Computed values

Ta₂VMo₆ (space group No. 12)
functional: r2SCAN
shear modulus: 102 GPa
Young's modulus: 269 GPa
Poisson ratio: 0.32
density: 11.5 g/cm³
hydrostatic bulk modulus: 250 GPa
universal anisotropy index: 0.35

Ti₃Ir (space group No. 225)
functional: r2SCAN
states at the Fermi level per eV per atom of its element (Ti 3d): 0.56
states at the Fermi level per eV per atom of its element (Ir 5d): 0.11

Ag₂Au₈Sn (space group No. 12)
functional: r2SCAN
elastic constant (C11): 151 GPa
elastic constant (C12): 120 GPa
elastic constant (C13): 106 GPa
elastic constant (C22): 151 GPa
elastic constant (C23): 120 GPa
elastic constant (C33): 171 GPa

ScZrBi (space group No. 139)
functional: r2SCAN
nearest neighbours (Zr–Zr): 3.00 Å
nearest neighbours (Sc–Bi): 3.01 Å

InGa₃Sn₂ (space group No. 63), Mössbauer signal from 119Sn nuclei
functional: r2SCAN
isomer shift against CaSnO3 or SnO2 (Sn): 2.57 mm/s
quadrupole splitting (Sn): -0.27 mm/s
field gradient Vzz (Sn): 3.25 ×10²¹ V/m²
field gradient's asymmetry (Sn): 0.32

Zr₃NbFe₄ (space group No. 123)
functional: r2SCAN
volume: 16 Å³/atom

spinel AgIn₅S₈
functional: r2SCAN
gap slope with pressure: 54.6 meV/GPa
calculated gap slope with log volume: -3.97 eV
calculated least direct gap slope with log volume: -4.26 eV
hydrostatic bulk modulus: 72.7 GPa
observed: AgIn5S8 (spinel, Fd-3m): pressure slope of the gap 47 meV/GPa (298 K, indirect gap, optical absorption)

CsNa2AlSb2 (space group Ibam)
functional: r2SCAN+rVV10
field gradient Vzz (Sb): 14.7 ×10²¹ V/m²
field gradient's asymmetry (Sb): 0.41
quadrupole coupling size (Sb): 193 MHz
highest NQR line (Sb): 56.0 MHz